First-principles data

At the r2SCAN ΔSCF on r2SCAN+rVV10 geometries level, a P atom (in a molecule with no bond to the surface; bonded to 3 O and C) of intact adsorbed BuPO3H2 on amorphous SiO₂ surface at a coverage of 4.1 Si-CH₃ groups per nm² (coverage 0.69 per nm²) (remark: its lab check passed, but had no case like this; one small patch, and a learned potential made the glass) shows a P 2p3/2 core-level binding energy (CLBE, from the surface's pre-adsorption vacuum level, aligned to one measured peak) of 137.97 eV.
At the DFT-r2SCAN level, F trapped at a vacancy of Ti in TiAl in P4/mmm (F next to 4 Ti, one Al atom moved from its own site to a site of Ti) (remark: run without spin, though r2SCAN would give the crystal moments) shows an energy quantum of the softest of the three localised fluorine vibrations with the host held fixed of 34 meV, a second-lowest of the three local vibrational mode energies of F (host atoms fixed) of 38 meV and a highest F vibrational frequency ħω in the rigid-lattice approximation of 39 meV.
At the DFT-PBEsol level, the band of the Si-Si stretch of SiH3 bonded to Si (mixed with the motion of the slab's own bonds; 2 modes per cell) at the reacting site after the step Si2H6(g) → SiH3* + SiH3* (at the two atoms of one dimer (bare Si and bare Si)) on otherwise H-passivated Si(001)-(2×1) surface (2.4 nm² cell) (remark: the product may have lower forms) shows a harmonic freq. (intensity-weighted avg.) of 451 cm^-1.
At the DFT-r2SCAN level, monoclinic (P21/c) ZrO2 with In on 6.25% of the cation sites and Nb on 6.25% of the cation sites (stress-free, one quasi-random Zr28In2Nb2O64 cell) shows a mean static k value at fixed strain of 21.0, an ε_min^S (static, smallest principal value) of 16.9, a middle eigenvalue of the static dielectric tensor at fixed strain of 22.2 and a largest principal static relative permittivity ε^S of 23.8.
According to ωB97M-V//ωB97X-D3(BJ), the gas-phase dissociation TaH2F → TaH2 + F (remark: not checked against measurements; a ground state's spin is unsure) has a bond strength (BDE, 0 K) of 6.90 eV.
At the DFT-HSE06 level, an interstitial carbon atom (Cᵢ) in monoclinic HfO₂ in P2₁/c (charge +3, spin 1/2, about C1 symmetry, nucleus: O with 4 Hf at 2.10 to 2.29 Å, 2.44 Å from the atom with the most spin) (remark: this charge is never the stable one) shows an a_iso(¹⁷O) of -22.5 MHz, a ¹⁷O anisotropic HFCC A_aniso (A∥ = A_iso + 2A_aniso) of -6.68 MHz, a quadrupolar coupling constant χ of oxygen-17 of -1.26 MHz, a quadrupolar asymmetry parameter η_Q of 0.73, a spin density integrated over the atom's Voronoi cell of 0.044 electrons and a net s-electron spin within the atom's projector augmented-wave sphere of 0.003 electrons.
According to DFT-HSE06, a carbon dopant on an oxygen site (CO) in α-Al₂O₃ (charge +1, spin 1/2, about C1 symmetry, nucleus: O with 4 Al at 1.83 to 1.99 Å, 2.51 Å from the atom with the most spin) (remark: this charge is never the stable one) has a spin-up minus spin-down p occupation in the atom's PAW sphere of 0.047 electrons.
At the PW6B95-D3(BJ)//ωB97X-D3(BJ) level, the gas-phase reaction HfCpCl3 + Si(OCH3)(OSiH3)3 → Hf(CH3O)CpCl2 + SiCl(OSiH3)3 (second reactant: a molecular model of a methoxy group; surface modeled: silica) (remark: not checked against measurements) shows a Δ_rH(298 K) of 30.4 kJ mol⁻¹.
According to HISS, an interstitial titanium atom (Tiᵢ) in beta-Si₃N₄ (net spin 1 μB at charge -1 and 0 μB at charge -2) (remark: one charge is never the lowest (negative U); a lower electronic state was found; such values missed their lab check) has a vertical excitation energy from the defect level to the CBM, initial charge state -2 of 2.38 eV and a vertical PL energy, valence band hole captured by the defect at q = -2 of 4.24 eV.
At the r2SCAN on HSE06 geometries level, a magnesium dopant on a gallium site (MgGa) in beta-Ga₂O₃ in C2/m (charge 0, spin 1/2, on the Ga site with 6 O at a mean 2.00 Å, about C1 symmetry, nucleus: O with 3 Ga at 1.85 to 1.93 Å, 2.78 Å from the atom with the most spin) shows a quadrupolar coupling constant χ of oxygen-17 of 6.25 MHz and a spin density integrated over the atom's Voronoi cell of 0.040 electrons.
At the r2SCAN+rVV10 on rescaled r2SCAN geometries level, interstitial H in HfC in Fm-3m (under 1 bar of H2, if no compound forms) (remark: not checked against measurements) shows a log10 of the hydrogen solubility (atoms per host atom) at 100 °C of -15.0, a log10 of the hydrogen solubility (atoms per host atom) at 400 °C of -9.7 and a log10 of the hydrogen solubility (atoms per host atom) at 800 °C of -7.3.
According to HSE06 on r2SCAN geometries, a Zn atom (neighbours O at 2.03, 2.05, 2.06 and 2.09 Å; nearest metal In at 2.97 Å; 2.15 Å from the defect) at an O vacancy (charge +1; the missing O was bonded to 2 Ga and 1 Zn; nearest metals Ga at 1.6 Å, Zn at 2.2 Å, Ga at 2.7 Å, Zn at 2.9 Å and Ga at 3.4 Å) in amorphous 2:1:2 indium-gallium-zinc oxide (remark: not checked against measurements; a learned potential made the glass; the isotropic part lacks core polarization; this form is never the stable one in HSE06) has a ⁶⁷Zn Fermi contact coupling constant of 43.7 MHz, a smallest-magnitude ⁶⁷Zn A-tensor principal component of 38.7 MHz, a principal ⁶⁷Zn hyperfine coupling constant of intermediate magnitude of 41.3 MHz and a principal ⁶⁷Zn HFCC (largest in magnitude) of 51.1 MHz.
At the DFT-HSE06 level, O vacancy in the vicinity of the a-InGaZn₄O₇/a-Al₂O₃ interface (4.1 Å into the amorphous Al2O3 from interface 1, at a site bonded to 3 Al) (remark: one site in one model) shows a total spin magnetisation in charge state +1 of 1 μ_B, a shortest Al–Al internuclear distance across the vacancy with defect charge q = +1 of 3.04 Å and a Hirshfeld spin moment of the Al atom carrying the most spin, charge state +1 of 0.40 μ_B.
At the DFT-r2SCAN level, hexagonal LuNi₄B in P6/mmm (remark: not checked against measurements) shows an open-sheet share of the Fermi surface area of 90 %, a fraction of the total Fermi surface area in closed hole pockets of 5 % and a closed electron pockets, proportion of FS area of 5 %.
According to DD-RSH-CAM, a phosphorus dopant on an oxygen site (PO) in rocksalt MgO (remark: a further charge may be stable; this method missed its lab check) has a highest stable charge state of 5 e and a lowest value of q among the stable charge states of -1 e.
According to one-shot HSE06 on r2SCAN+rVV10 orbitals and geometries, a free-standing (110) film of 4 cation layers cut from rutile (P42/mnm) SnO2 (2×1 cell, with 1 NH3 taken up on each face per 43 Å² cell) (remark: this method missed its lab check; sensitive to the arrangement of H; the k-mesh can miss a band edge) has an average bulk-referenced IP of the two surfaces of 7.21 eV.